Task: estimate the detailed balance with unit sticking on RPBE//rev-vdW-DF2 result for AlH2(N,N'-dimethylacetamidinato) on the (111) surface of rhodium (Me-amd: N,N'-dimethylacetamidinate) (remark: the same calculation in rev-vdW-DF2 missed its lab check on binding energies; a bond is so stretched that an adsorbate may be little more than its pieces; some starts fell apart, so it may be short-lived).
Answer: log10 of the desorption rate constant in s⁻¹ (400 °C) -2.7

Task: estimate the detailed balance with unit sticking on RPBE//rev-vdW-DF2 result for Al(C2H5)2Cp adsorbed on Al-terminated NiAl(100) (remark: the same calculation in rev-vdW-DF2 missed its lab check on binding energies; an adsorbate's ring lies on the surface, and has nearly left its metal).
Answer: log10 of the desorption rate constant in s⁻¹ (200 °C) 8.0, log10 of the desorption rate constant in s⁻¹ (300 °C) 10.2 and log10 of the desorption rate constant in s⁻¹ (400 °C) 11.7

Q: What does detailed balance with unit sticking on RPBE//rev-vdW-DF2 give for adsorbed I atom on CoSi2(110) with mixed Co–Si termination (remark: the same calculation in rev-vdW-DF2 missed its lab check on binding energies)?
A: The log10 of the desorption rate constant in s⁻¹ (200 °C) is -7.5, the log10 of the desorption rate constant in s⁻¹ (300 °C) is -3.7 and the log10 of the desorption rate constant in s⁻¹ (400 °C) is -1.1.

Q: What does detailed balance with unit sticking on r2SCAN+rVV10//rev-vdW-DF2 give for Al(Me-amd)Cl2 adsorbed on Al-terminated θ-CuAl2(001) (Me-amd: N,N'-dimethylacetamidinate) (remark: the same calculation in rev-vdW-DF2 missed its lab check on binding energies)?
A: The log10 of the desorption rate constant in s⁻¹ (200 °C) is 0.4.

Task: estimate the detailed balance with unit sticking on rev-vdW-DF2 result for the Al(CH3)3/Pt(111) adsorption system (remark: this method missed its lab check on binding energies; a bond is so stretched that an adsorbate may be little more than its pieces).
Answer: log10 of the desorption rate constant in s⁻¹ (200 °C) -9.2, log10 of the desorption rate constant in s⁻¹ (300 °C) -4.4 and log10 of the desorption rate constant in s⁻¹ (400 °C) -1.0

Q: What does detailed balance with unit sticking on optB88-vdW//rev-vdW-DF2 give for CH2CCHCCH adsorbed on the Al/Cu-terminated (001) surface of η2-CuAl, indexed with b < c < a (remark: the same calculation in rev-vdW-DF2 missed its lab check on binding energies)?
A: The log10 of the desorption rate constant in s⁻¹ (200 °C) is -14.3, the log10 of the desorption rate constant in s⁻¹ (300 °C) is -8.4 and the log10 of the desorption rate constant in s⁻¹ (400 °C) is -4.2.

Q: What does detailed balance with unit sticking on rev-vdW-DF2 give for PF3 on the Ni/Si-terminated NiSi(010) surface (b < a < c setting) (remark: this method missed its lab check on binding energies)?
A: The log10 of the desorption rate constant in s⁻¹ (200 °C) is 6.2, the log10 of the desorption rate constant in s⁻¹ (300 °C) is 7.9 and the log10 of the desorption rate constant in s⁻¹ (400 °C) is 9.1.

Q: What does detailed balance with unit sticking on rev-vdW-DF2 give for Al(CH2CHCH2)I2 on the Al-terminated (10-11) surface of Ni2Al3 (remark: this method missed its lab check on binding energies)?
A: The log10 of the desorption rate constant in s⁻¹ (200 °C) is -15.4, the log10 of the desorption rate constant in s⁻¹ (300 °C) is -9.3 and the log10 of the desorption rate constant in s⁻¹ (400 °C) is -5.1.

Task: estimate the detailed balance with unit sticking on rev-vdW-DF2 result for Ir(MeCp)(chd) adsorbed on Ir(100) (chd: 1,3-cyclohexadiene) (remark: this method missed its lab check on binding energies; an adsorbate's ring lies on the surface, and has nearly left its metal).
Answer: log10 of the desorption rate constant in s⁻¹ (200 °C) -29.2, log10 of the desorption rate constant in s⁻¹ (300 °C) -20.7 and log10 of the desorption rate constant in s⁻¹ (400 °C) -14.7

Task: estimate the detailed balance with unit sticking on optB88-vdW//rev-vdW-DF2 result for Al(Me-amd)(CH3)2 on the Ni(111) slab (Me-amd: N,N'-dimethylacetamidinate) (remark: the same calculation in rev-vdW-DF2 missed its lab check on binding energies).
Answer: log10 of the desorption rate constant in s⁻¹ (200 °C) 1.0

Task: estimate the detailed balance with unit sticking on rev-vdW-DF2 result for Al(C2H5)F2 on Al/Ru-terminated RuAl(110) (remark: this method missed its lab check on binding energies).
Answer: log10 of the desorption rate constant in s⁻¹ (200 °C) -0.8, log10 of the desorption rate constant in s⁻¹ (300 °C) 2.6 and log10 of the desorption rate constant in s⁻¹ (400 °C) 4.9

Task: estimate the detailed balance with unit sticking on r2SCAN+rVV10//rev-vdW-DF2 result for AlF adsorbed on Al-terminated D023-ZrAl3(110) (remark: the same calculation in rev-vdW-DF2 missed its lab check on binding energies).
Answer: log10 of the desorption rate constant in s⁻¹ (200 °C) -6.7, log10 of the desorption rate constant in s⁻¹ (300 °C) -2.9 and log10 of the desorption rate constant in s⁻¹ (400 °C) -0.2

Task: estimate the detailed balance with unit sticking on r2SCAN+rVV10//rev-vdW-DF2 result for the cyclic adsorbate CH(SiI3)CHCHCHCH on the Si termination of HfSi(210) (lattice constants a > c > b) (remark: the same calculation in rev-vdW-DF2 missed its lab check on binding energies).
Answer: log10 of the desorption rate constant in s⁻¹ (200 °C) -8.5, log10 of the desorption rate constant in s⁻¹ (300 °C) -3.8 and log10 of the desorption rate constant in s⁻¹ (400 °C) -0.5

Q: What does detailed balance with unit sticking on r2SCAN+rVV10//rev-vdW-DF2 give for CH3Cl(ads) on the mixed Mo–Si termination of tetragonal MoSi2(110) (remark: the same calculation in rev-vdW-DF2 missed its lab check on binding energies)?
A: The log10 of the desorption rate constant in s⁻¹ (200 °C) is 7.5, the log10 of the desorption rate constant in s⁻¹ (300 °C) is 8.8 and the log10 of the desorption rate constant in s⁻¹ (400 °C) is 9.7.